Simulation summary

Ir3B2 (Fdd2, No. 43) was studied in r2SCAN meta-GGA, where its imaginary dielectric function ε2 (interband only) at 0.5 eV equals 65, its imaginary dielectric function ε2 (interband only) at 0.75 eV equals 41, its imaginary dielectric function ε2 (interband only) at 1 eV equals 36, its imaginary dielectric function ε2 (interband only) at 1.25 eV equals 29, its imaginary dielectric function ε2 (interband only) at 1.5 eV equals 28 and its imaginary dielectric function ε2 (interband only) at 2 eV equals 20. Within r2SCAN meta-GGA, PtGe13Si17P (Pm, No. 6) is found to have a ħω_p of 1.09 eV, a r.m.s. Fermi speed of 3.82 ×10⁵ m/s, a figure of merit ρ0λ of 187 ×10⁻¹⁶ Ω m², a smallest principal plasma frequency of 0.34 eV, a maximum plasma frequency of 1.74 eV and a resistivity–mean free path product along the best axis of 85.2 ×10⁻¹⁶ Ω m². Within r2SCAN meta-GGA, CaCuSi (Imm2) is found to have a bulk modulus B of 74 GPa. Within HSE06 hybrid DFT, Li2MnI4 (I-42m, No. 121) is found to have a calculated Eg (direct) of 4.50 eV and a calculated band gap with SOC of 4.27 eV. Within r2SCAN+SOC, Cs2VOF5 (I4mm, No. 107) is found to have a spin splitting ΔEVB of 0.00 meV and a spin-orbit-induced spin splitting in the conduction band of 0.00 meV. Within r2SCAN+rVV10, C4H14Cl4HgN2 (P21/c) is found to have a C46 of -2.8 GPa. Within r2SCAN meta-GGA, KPa2S3 (P63/mmc, No. 194) is found to have a magnetic moment on the protactinium atom of 0.36 Bohr magnetons. Within r2SCAN meta-GGA, LaCuAuSn2 (P4/nmm) is found to have a total DOS at the Fermi energy calculated with SOC of 0.37 per eV per atom. CaMgCu2 (Pnma) was studied in r2SCAN meta-GGA, where its formation enthalpy equals -0.07 eV/atom. Within r2SCAN+rVV10, Ca2ZnSb2 (Cmc21, No. 36) is found to have a conduction-band density-of-states effective mass of 0.45 m₀, an electron effective density of states (Nc) at 300 K of 7.5e+18 cm^-3, a ΔE to next CB of 1.17 eV, a hole effective mass of 0.37 m₀, a valence band DOS mass of 0.60 m₀ and a 300 K effective density of valence-band states NV of 1.2e+19 cm^-3. LiIrAg2H6 (P-3m1) was studied in r2SCAN shifted to the HSE06 gap, where its calculated excess of the optical onset over the energy gap equals 1.49 eV, its direct absorption onset at α = 10 μm⁻¹ equals 4.52 eV, its direct absorption coefficient at 589 nm equals 0.00 per μm and its ideal solar cell efficiency η (thickness L = 0.5 μm, direct absorption) equals 0.0 %. Within r2SCAN meta-GGA, CaYMg2 (P4/mmm, No. 123) is found to have an imaginary dielectric function ε2 (interband only) at 3 eV of 11 and an imaginary dielectric function ε2 (interband only) at 5 eV of 3.3. Ta2VSe2S4 (Cm, No. 8) was studied in HSE06 hybrid DFT, where its calculated energy band gap equals 1.02 eV. Dy2HfS5 (Pnma, No. 62) was studied in r2SCAN shifted to the HSE06 gap (remark: 4f levels left out), where its calculated excess of the optical onset over the energy gap equals 0.53 eV, its direct absorption onset at α = 10 μm⁻¹ equals 3.26 eV, its direct absorption coefficient at 589 nm equals 0.15 per μm and its ideal solar cell efficiency η (thickness L = 0.5 μm, direct absorption) equals 11.2 %. NiOsF6 (R-3, No. 148) was studied in r2SCAN+U, where its cell volume per atom equals 12.3 Å^3/atom. Within r2SCAN meta-GGA, Y2NiZn (P21/m, No. 11) is found to have a C11 of 89.7 GPa, a C12 of 64.4 GPa, a C13 of 56.4 GPa, a C22 of 101 GPa, a C23 of 58.2 GPa and a C33 of 69.2 GPa.